Compound; Symmetry; System; Method; Remark; Result
α-quartz SiO2; P3221; point defect Zn_Si, charge -1, spin 1/2, about C2 symmetry, nucleus: Si with 4 O at 1.59 to 1.63 Å, 1.59 Å from the atom with the most spin, mean of 2 alike; r²SCAN on HSE06 geometries; the isotropic part lacks core polarization; "isotropic ²⁹Si hyperfine parameter A_iso 7.97 MHz; anisotropic ²⁹Si hyperfine constant b (A∥ = a + 2b) -0.68 MHz"
a single Ir adatom on bare InAs(110); -; -; DFT (PBEsol); "the same calculation in r2SCAN+rVV10 missed its lab check on barriers; the adatom is metastable, as it's lower once it enters or rearranges the surface; it may sink or react before it hops; it lies within the top layers, so is no ordinary adatom"; hopping barrier in the direction with the second-lowest diffusion barrier 2.013 eV
BH2Cl(ads) → BHCl(ads) + H(ads) on the Mo(321) surface; -; -; r²SCAN+rVV10//rev-vdW-DF2; "the same calculation in rev-vdW-DF2 missed its lab check; further bonds break past the saddle"; "reaction barrier measured from the adsorbed reactant 0.21 eV; transition-state level on the energy profile, with the gas-phase reactant as zero -2.76 eV"
C-for-O substitution in a monoclinic HfO2(010) stack with TiN(001) electrodes on both sides and 3.7 extra O per nm²; -; 2.2 Å from the outermost atomic plane of the electrode at interface 1, coordinated by 2 Hf and 1 Ti, 9.4×10¹³ cm⁻²; DFT (PBEsol); "one site in one model; not checked against measurements"; ΔE_form (Fermi level of the electrode, bulk graphite and O2 molecule references) 6.87 eV
bare β-Ga2O3(010); -; reaction Ga* + 3 Hhfac(g) → Ga vacancy holding 3 H + Ga(hfac)3(g) at a top Ga atom (originally bonded to 3 O), 1.37 nm² cell; RPBE//r²SCAN+rVV10; "r2SCAN+rVV10 missed its lab check on which materials etch; the surface is metastable, as it has a lower form"; ΔE_rxn per atom removed (overall reaction) -3.24 eV
CH2CH(ads) → C2H2(ads) + H(ads) on the Cu(111) surface; -; -; RPBE//rev-vdW-DF2; not checked against measurements; reaction energy at infinite separation of the adsorbed species 0.15 eV
amorphous Al2O3 film surface with an areal OH density of 7.2/nm²; -; "reaction O-H* + Mo(MeCp)(CO)2(NO) → O-Mo(CO)2(NO)* + MeCpH (Mo(MeCp)(CO)2(NO) = dicarbonyl(methylcyclopentadienyl)(nitrosyl)molybdenum) at a full inhibitor layer of (dimethylamino)trimethylsilane (bound by SiMe3(NMe2) + H* → SiC3H9* + C2H7N; 2.7 per nm²), less one molecule per cell,, 1.11 nm² supercell"; HSE06-D3(BJ)//r²SCAN+rVV10; "not checked against measurements; an unconfirmed saddle; one patch of a glass that a learned potential made; the slab has a lower form"; "TS energy relative to separated reactants 0.74 eV; activation barrier from the adsorbed state 1.66 eV; change in transition-state energy on inhibition, inhibited minus uninhibited, most favourable site on each surface 0.53 eV"
isolated neutral F–Ru diatomic system; -; lowest state found, referenced to the free atoms; scalar-relativistic CCSD(T); not checked against measurements; "pair interaction energy at an interatomic distance of 1.3 Å 6.855 eV; pair interaction energy at an interatomic distance of 1.4 Å 1.887 eV; pair interaction energy at an interatomic distance of 1.5 Å -1.000 eV"
gaseous TiI3; -; name: titanium triiodide; B2GP-PLYP-D3(BJ)//ωB97X-D3(BJ); not checked against measurements; "ionization energy (adiabatic) 7.66 eV; adiabatic electron affinity 2.42 eV"
monoclinic ZrO2(-111), hydroxylated (4.5 bridging OH per nm²); -; "reaction [C6H5N]H* + HfCl4 → [C6H5N]HfCl3* + HCl at a full inhibitor layer of aniline (bound by aniline + OH* → C6H6N* + H2O; 2.3 per nm²), 1.33 nm² supercell"; ωB97M-V//r²SCAN+rVV10; "not checked against measurements; a higher saddle may lie on the way; from a constrained structure, not a true saddle; the true top may be higher"; "TS energy relative to separated reactants -0.53 eV; activation barrier from the adsorbed state 1.48 eV"
dissociation of adsorbed CH3CH2CH3 into adsorbed CH3CH2CH2 and adsorbed H on the Ru/Si-terminated (110) surface of CsCl-type RuSi; -; -; harmonic transition-state theory on r²SCAN+rVV10//rev-vdW-DF2; the same calculation in rev-vdW-DF2 missed its lab check on barriers; "lg(k_fwd/s⁻¹) at 200 °C 1.4; lg(k_fwd/s⁻¹) at 300 °C 3.2; lg(k_fwd/s⁻¹) at 400 °C 4.5; log10 kb (s⁻¹ per site, unit coverages) at 300 °C 8.2; log10 of the reactive sticking coefficient at 300 °C -8.4"
isolated neutral Sc–Zn diatomic system; -; lowest electronic state found, interaction energy divided by the bare nuclear Coulomb repulsion; scalar-relativistic r²SCAN; not checked against measurements; "interatomic screening function at 0.5 Å separation 0.0624; interatomic screening function at 0.6 Å separation 0.0394; interatomic screening function at 0.7 Å separation 0.0262; interatomic screening function at 0.8 Å separation 0.0183; interatomic screening function at 0.9 Å separation 0.0131; interatomic screening function at 1 Å separation 0.00944"
amorphous In-Ga-Zn oxide (In:Ga:Zn = 5:1:6); -; O atom (bonded to 1 In, 1 Ga and 2 Zn at 1.86 to 2.24 Å), defect-free, quenched sample 3; LAK on r²SCAN geometries; "such values missed their lab check; a learned potential made the glass"; ¹⁷O QCC (C_Q) -3.86 MHz
gaseous AlMe2(SiCl3)⁺; -; doublet, rearranged, cation of: dimethyl(trichlorosilyl)aluminium; ωB97X-D3(BJ); -; "distance between the closest pair of aluminum and carbon atoms 1.910 Å; distance between Al and Si 3.607 Å"
(111) surface of cubic bixbyite Y2O3, initially clean, after substitution of 2 Cl for each of 0.5 O atoms per nm²; -; 1.94 nm² surface cell; r²SCAN+rVV10; from a provisional projection; "mean ICOHP per Cl–Y bond, added Cl with 3 Y neighbours -2.24 eV; avg. Cl-Y bond order from ICOBI, added Cl on 3 Y 0.32"
As dangling-bond defect (Ga2In back-bonded) in the near-interface region of the Al2O3/In0.5Ga0.5As(110) stack; -; 0.6 Å into the In0.5Ga0.5As from interface 1, the upper (110) face of In0.5Ga0.5As against Al2O3, Fermi level at the VBM of In0.5Ga0.5As, against H2 molecules; DFT (r2SCAN); "one site in one model; the defect moves or rebonds away from this site; not checked against measurements"; defect formation energy from the H-passivated site, charge state -1 -0.44 eV